Computed values

With LAK on r2SCAN geometries, we obtain for a Zn atom (neighbours O at 1.91, 1.95 and 2.06 Å; nearest metal Zn at 2.55 Å; 2.67 Å from the defect) with the most spin in its sphere at an O vacancy holding one H (charge 0; as H on metal; the missing O was bonded to 1 Ga and 2 Zn; nearest metals Ga at 1.6 Å, Zn at 2.1 Å, Zn at 2.9 Å, Zn at 3.1 Å and Zn at 3.5 Å) in Ga-Zn-O in the amorphous phase (Ga:Zn at. ratio 1:5) (remark: not checked against measurements; a learned potential made the glass; the isotropic part lacks core polarization; this form is never the stable one in HSE06) an isotropic ⁶⁷Zn hyperfine coupling of 344 MHz, a principal ⁶⁷Zn hyperfine value (smallest in size) of 330 MHz, a principal ⁶⁷Zn hyperfine value (middle in size) of 331 MHz and a principal ⁶⁷Zn hyperfine value (largest in size) of 369 MHz.

Calculations on a Zn atom (neighbours O at 1.95, 2.01, 2.06, 2.09 and 2.30 Å; nearest metal Zn at 2.81 Å; 7.2 Å from the defect) at an O vacancy holding one H (charge 0; as H on metal; the missing O was bonded to 4 Zn; nearest metals Zn at 1.7 Å, Zn at 2.0 Å, Zn at 2.3 Å, Zn at 2.7 Å and Zn at 3.2 Å) in Ga-Zn-O in the amorphous phase (Ga:Zn at. ratio 1:2) with HSE06 on r2SCAN geometries (remark: not checked against measurements; a learned potential made the glass; it may ionize in a larger cell; the isotropic part lacks core polarization; this form is never the stable one in HSE06) yield an isotropic ⁶⁷Zn hyperfine coupling of 13.3 MHz, a principal ⁶⁷Zn hyperfine value (smallest in size) of 12.7 MHz, a principal ⁶⁷Zn hyperfine value (middle in size) of 12.8 MHz and a principal ⁶⁷Zn hyperfine value (largest in size) of 14.3 MHz.

Calculations on a Zn atom (neighbours O at 1.89, 1.94, 1.96 and 2.07 Å; nearest metal In at 3.05 Å; 4.71 Å from the defect) at an O vacancy (charge +1; the missing O was bonded to 2 In and 1 Ga; nearest metals Ga at 1.8 Å, In at 2.1 Å, Zn at 3.3 Å, In at 3.5 Å and In at 3.7 Å) in low-density amorphous structure of InGaZnO4 at 4.75 grams per cubic centimetre with LAK on r2SCAN geometries (remark: not checked against measurements; a learned potential made the glass; the isotropic part lacks core polarization; this form is never the stable one in HSE06) yield an isotropic ⁶⁷Zn hyperfine coupling of 11.4 MHz, a principal ⁶⁷Zn hyperfine value (smallest in size) of 10.6 MHz, a principal ⁶⁷Zn hyperfine value (middle in size) of 10.8 MHz and a principal ⁶⁷Zn hyperfine value (largest in size) of 12.9 MHz.

Calculations on a Zn atom (neighbours O at 1.96, 1.98, 2.03 and 2.03 Å; nearest metal Zn at 3.08 Å; 2.02 Å from the defect) at an O vacancy (charge +1; the missing O was bonded to 2 Ga and 1 Zn; nearest metals Ga at 1.5 Å, Ga at 1.8 Å, Zn at 2.0 Å, In at 3.2 Å and Zn at 3.2 Å) in a-InGaZnO (In:Ga:Zn = 1:1:2) with LAK on r2SCAN geometries (remark: not checked against measurements; a learned potential made the glass; the structure isn't a minimum in HSE06; the isotropic part lacks core polarization; this form is never the stable one in HSE06) yield an isotropic ⁶⁷Zn hyperfine coupling of -17.2 MHz, a principal ⁶⁷Zn hyperfine value (smallest in size) of -13.9 MHz, a principal ⁶⁷Zn hyperfine value (middle in size) of -18.2 MHz and a principal ⁶⁷Zn hyperfine value (largest in size) of -19.4 MHz.

With LAK on r2SCAN geometries, we obtain for a Zn atom (neighbours O at 1.94, 2.00 and 2.00 Å; nearest metal Zn at 2.84 Å; 1.94 Å from the defect) with the most spin in its sphere at an O vacancy (charge +1; the missing O was bonded to 1 In and 3 Zn; nearest metals Zn at 1.9 Å, Zn at 2.0 Å, Zn at 2.1 Å, In at 2.2 Å and Zn at 3.1 Å) in In-Zn-O in the amorphous phase (In:Zn at. ratio 1:3) (remark: not checked against measurements; a learned potential made the glass; it may ionize in a larger cell; the isotropic part lacks core polarization; this form is never the stable one in HSE06) an isotropic ⁶⁷Zn hyperfine coupling of 276 MHz, a principal ⁶⁷Zn hyperfine value (smallest in size) of 266 MHz, a principal ⁶⁷Zn hyperfine value (middle in size) of 267 MHz and a principal ⁶⁷Zn hyperfine value (largest in size) of 296 MHz.

With LAK on r2SCAN geometries, we obtain for a Zn atom (neighbours O at 1.96, 2.01, 2.15, 2.20 and 2.41 Å; H at 1.81 Å; nearest metal Zn at 2.82 Å; 1.81 Å from the defect) at interstitial H (charge 0; as H on metal; nearest metals Zn at 1.8 Å, Zn at 1.8 Å, Ga at 2.9 Å, Ga at 2.9 Å and Zn at 3.2 Å) in a-InGaZnO (In:Ga:Zn = 1:3:6) (remark: a learned potential made the glass; the structure isn't a minimum in HSE06; the isotropic part lacks core polarization; this form is never the stable one in HSE06) an isotropic ⁶⁷Zn hyperfine coupling of -19.0 MHz, a principal ⁶⁷Zn hyperfine value (smallest in size) of -2.8 MHz, a principal ⁶⁷Zn hyperfine value (middle in size) of -25.4 MHz and a principal ⁶⁷Zn hyperfine value (largest in size) of -28.9 MHz.